We ran r2SCAN on LaPdGaSi (R3m) and found that its formation energy is -0.85 eV/atom.
When Ta2MoIr (P4/mmm) is calculated with HSE06, the formation energy is -0.48 eV/atom.
When Mg3SrO4 (Cmmm) is calculated with vdW-DF-cx (remark: doubtful: it includes the strain energy of another functional's geometry), the formation energy is -2.80 eV/atom.
We ran PET-OMAD-S (machine-learned potential) on WMoIrPt (Pmmm) and found that its formation energy is -0.28 eV/atom.
When MgSc2O4 (Imma) is calculated with r²SCAN+D3(BJ)-ATM, the formation energy is -3.58 eV/atom.
When Al3GaP2AsSb (Pmm2) is calculated with PBEsol+D3(BJ)-ATM+SOC, the formation energy is -0.29 eV/atom.
When LaY2Cd (Pmm2) is calculated with HSE06 (remark: doubtful: it includes the strain energy of another functional's geometry), the formation energy is -0.08 eV/atom.
We ran PBEsol on Mg2BeHgTe4 (P-42m) and found that its formation energy is -0.50 eV/atom.
When AlInGa2N2As2 (Pm) is calculated with r²SCAN+rVV10 (remark: doubtful: it includes the strain energy of another functional's geometry), the formation energy is -0.43 eV/atom.
We ran LDA on CaB2C2 (I4/mcm) and found that its formation energy is -0.39 eV/atom.
When KNa2Au3SbP (R3m) is calculated with PBEsol, the formation energy is -0.39 eV/atom.
We ran mBEEF on ordered Ta1.25Nb0.75Pt (I4mm) and found that its formation energy is -0.46 eV/atom.